Task: estimate the GGA-PBE result for the (0001) facet of Ir2Si2Zn (P-3m1, trigonal) (16.5 Å slab).
Answer: work function 5.08 eV

Task: estimate the PBE+D3(BJ) result for a nanosheet of ordered NiSe0.5Te0.5 (P4mm, tetragonal) (2-layer-thick film) (remark: doubtful).
Answer: work function 4.87 eV

Task: estimate the GGA-PBE result for the (001) facet of C2Hf3N (Immm, orthorhombic) (4.9 Å slab).
Answer: work function 3.32 eV

Task: estimate the r²SCAN result for the (010) facet of AgCoSn2 (Pmn2_1, orthorhombic) (6.9 Å slab).
Answer: work function 4.55 eV